First-principles data

CuRhIrBa (R3m) by DFT-PBEsol → average DOS within approximately ±0.4 eV of the Fermi level 0.885 states/eV per atom, spin polarization near the Fermi level -7.83 %, maximum atom-resolved spin moment 0.270 μB
CuNiWTi (P4mm), copper-site platinum, sublattice concentration 1/8 by DFT-PBEsol → average DOS within approximately ±0.4 eV of the Fermi level 0.903 states/eV per atom, maximum atom-resolved spin moment 0.000 μB
La2ZnN2 (I4/mmm) by DFT (LDA) → average DOS within approximately ±0.4 eV of the Fermi level 0.316 states/eV per atom
Cu<sub>5</sub>Pt (Cm), copper-site lithium (site 5 of 5), sublattice concentration 1/30 by DFT-r2SCAN → average DOS within approximately ±0.4 eV of the Fermi level 0.353 states/eV per atom
Sn<sub>4</sub>Sb<sub>3</sub>Te (Cmmm) by DFT-r2SCAN → average DOS within approximately ±0.4 eV of the Fermi level 0.453 states/eV per atom
Ta<sub>2</sub>Te<sub>3</sub>, tellurium-site selenium (site 1 of 3) in a sheet, sublattice concentration 1/18 by DFT-r2SCAN → average DOS within approximately ±0.4 eV of the Fermi level 0.331 states/eV per atom
ordered Hf<sub>0.875</sub>Zr<sub>0.125</sub>N (P-1), neutral nitrogen vacancy (site 1 of 4), calculated in a cell of 32 atoms by HSE03 → average DOS within approximately ±0.4 eV of the Fermi level 0.276 states/eV per atom
In<sub>7</sub>AuSr<sub>2</sub> (P4mm) by BEEF-vdW → average DOS within approximately ±0.4 eV of the Fermi level 0.324 states/eV per atom